Computed values

L12 Pt3Sn (space group Pm-3m) was studied in v2-sregTM, where its density of states within about 0.4 eV of the Fermi level equals 0.331 states/eV per atom.
Se replacing S (Se_S) (site 2 of 2) in As₂PS₃Y₆ (space group No. 2) (1 out of 9) was studied in HISS, where its density of states within about 0.4 eV of the Fermi level equals 0.258 states/eV per atom.
Within TM, LaRh (space group No. 11) is found to have a density of states within about 0.4 eV of the Fermi level of 0.521 states/eV per atom.
Within GGA-PBEsol, Ag replacing Fe (Ag_Fe) in L12 Fe₃Pt (1 out of 24) is found to have a density of states within about 0.4 eV of the Fermi level of 1.205 states/eV per atom, a spin polarisation near the Fermi level of -27.87 % and a largest spin moment on one atom of 2.713 μB.
Within OFR2, Sb substituting for Ni in L12 Ni3Ge (space group Pm-3m) (16.7% Sb) is found to have a density of states within about 0.4 eV of the Fermi level of 0.617 states/eV per atom.
Within AM05, a neutral vacancy on the Ba sublattice (V_Ba) in AlBaSi₂Zn (space group No. 119) (25-atom supercell) is found to have a density of states within about 0.4 eV of the Fermi level of 0.319 states/eV per atom.
B₂Mo₃ (space group No. 127) was studied in r2SCAN meta-GGA, where its density of states within about 0.4 eV of the Fermi level equals 0.487 states/eV per atom.
Within optB86b-vdW, Pt replacing Al (Pt_Al) (site 4 of 5) in TiAl₃ (titanium trialuminide) (space group No. 139) (doped with 8.33% platinum) is found to have a density of states within about 0.4 eV of the Fermi level of 0.529 states/eV per atom.
Al₂IrV (space group No. 225) was studied in OFR2, where its density of states within about 0.4 eV of the Fermi level equals 0.544 states/eV per atom, its spin polarisation near the Fermi level equals 58.13 % and its largest spin moment on one atom equals 2.247 μB.
Within GGA-PBEsol, Ag replacing Au (Ag_Au) in AuCuPd₆Sn₄ (space group No. 164) (1 out of 4) is found to have a density of states within about 0.4 eV of the Fermi level of 0.363 states/eV per atom.
Within GGA-PBEsol, Zn replacing Pt (Zn_Pt) (site 1 of 4) in Mg₂Pt₉Zr (space group No. 123) (1 out of 18) is found to have a density of states within about 0.4 eV of the Fermi level of 0.591 states/eV per atom.
Within DFT-LDA, Ti substituting for Hf (10-fold site) in Hf3Te2 (space group I4/mmm) (16.7% Ti) is found to have a density of states within about 0.4 eV of the Fermi level of 0.688 states/eV per atom.
Within r2SCAN meta-GGA, Co₃Fe₂Ni₃ (space group No. 2) is found to have a density of states within about 0.4 eV of the Fermi level of 0.885 states/eV per atom, a spin polarisation near the Fermi level of -70.14 % and a largest spin moment on one atom of 2.743 μB.
Within HSE06 hybrid DFT, a neutral Mn-on-Au antisite (site 3 of 3) in MnAu3 (space group Fmmm) (32-atom cell) is found to have a density of states within about 0.4 eV of the Fermi level of 0.234 states/eV per atom, a spin polarisation near the Fermi level of -10.55 %, a net spin moment of the cell of 4.411 μB and a largest spin moment on one atom of 4.580 μB.
Au (gold) (space group No. 229) was studied in r2SCAN meta-GGA, where its density of states within about 0.4 eV of the Fermi level equals 0.268 states/eV per atom.
Within r2SCAN+SOC, Bi replacing Ir (12-fold site) in Ir$_3$Si (space group No. 140) (1/24 substitution) is found to have a density of states within about 0.4 eV of the Fermi level of 0.500 states/eV per atom.
Within r2SCAN meta-GGA, a neutral Si-on-Sb antisite defect (Si_Sb) in SbSiV (space group No. 129) (24-atom supercell) is found to have a density of states within about 0.4 eV of the Fermi level of 0.314 states/eV per atom.
Within DFT-LDA, NiS₆Ta₃ (space group No. 182) is found to have a density of states within about 0.4 eV of the Fermi level of 0.563 states/eV per atom, a spin polarisation near the Fermi level of -0.21 % and a largest spin moment on one atom of 0.405 μB.
CoSc₃Zn₂ (space group No. 123) was studied in r2SCAN meta-GGA, where its density of states within about 0.4 eV of the Fermi level equals 0.614 states/eV per atom, its spin polarisation near the Fermi level equals 8.17 % and its largest spin moment on one atom equals 1.379 μB.
Within r2SCAN meta-GGA, Pt replacing Si (Pt_Si) in FeSi₂ (iron disilicide) (space group No. 123) (doped with 12.5% platinum) (remark: doubtful: the average over energy may be far from the value at the Fermi level itself, and can even change the other way) is found to have a density of states within about 0.4 eV of the Fermi level of 0.420 states/eV per atom.
Au₂RhY (space group No. 139) was studied in r2SCAN+SOC, where its density of states within about 0.4 eV of the Fermi level equals 0.413 states/eV per atom.
Vanadium replacing Ti in TiS (titanium monosulfide) (space group No. 194) (1 out of 18) was studied in GGA-PBEsol, where its density of states within about 0.4 eV of the Fermi level equals 0.575 states/eV per atom.
Heusler Co₂GaMn was studied in BEEF-vdW, where its density of states within about 0.4 eV of the Fermi level equals 0.740 states/eV per atom, its spin polarisation near the Fermi level equals 47.78 % and its largest spin moment on one atom equals 2.740 μB. When Co2GaMn (Fm-3m) is measured, the ordered moment is 3 μB (L21, for Mn).
Within GGA-PBEsol, Pb replacing Ta (Pb_Ta) in Co₂NbRu₄Ta (space group No. 25) (1 out of 4) is found to have a density of states within about 0.4 eV of the Fermi level of 1.157 states/eV per atom.
Within OFR2, Cu6Ru6NbIr3 (space group P3m1) is found to have a density of states within about 0.4 eV of the Fermi level of 0.805 states/eV per atom.
Within DFT-LDA, a neutral S vacancy (next to 1 Sn and 2 Ta) in a sheet of TiSn2TaS8 (36-atom cell) is found to have a density of states within about 0.4 eV of the Fermi level of 0.293 states/eV per atom.
Within rVV10, Te replacing Se (Te_Se) (site 2 of 3) in Pt₂S₃Se₃Zr (space group No. 156) (1 out of 12) is found to have a density of states within about 0.4 eV of the Fermi level of 0.142 states/eV per atom.
Within HSE12, P replacing N (P_N) in CaNiN (calcium nickel nitride) (space group No. 131) (1 out of 8) is found to have a density of states within about 0.4 eV of the Fermi level of 0.273 states/eV per atom.
Cr replacing Ti (Cr_Ti) in AlB2-type titanium diboride (doped with 12.5% chromium) was studied in TPSS, where its density of states within about 0.4 eV of the Fermi level equals 0.238 states/eV per atom, its spin polarisation near the Fermi level equals 15.36 %, its net spin moment of the cell equals 1.126 μB and its largest spin moment on one atom equals 1.188 μB.
Within mBEEF, Mo substituting for Nb in Nb2Ni (space group I4/mcm) (1 in 16) is found to have a density of states within about 0.4 eV of the Fermi level of 1.020 states/eV per atom.
Cd replacing Ga (Cd_Ga) in Ga₂Hf₆Ru (space group No. 189) (1 out of 6) was studied in optB88-vdW, where its density of states within about 0.4 eV of the Fermi level equals 1.033 states/eV per atom.
A neutral Ge-on-Pd antisite defect (Ge_Pd) (10-fold site) in Ca₂Ge₃Pd₆ (space group No. 157) (33-atom supercell) was studied in BEEF-vdW, where its density of states within about 0.4 eV of the Fermi level equals 0.487 states/eV per atom.